When YAg(CO₃)₂(001) surface (space group C2/c) (top layer O, then O and CO) is calculated with DFT (r2SCAN), the outward shift δz of outer O atoms with respect to mid-slab is -0.32 Å.

When MnPdGe(112̄1) surface (space group P6̄2m) (top layer PdGe, then Mn) is calculated with DFT (r2SCAN), the WF is 4.67 eV.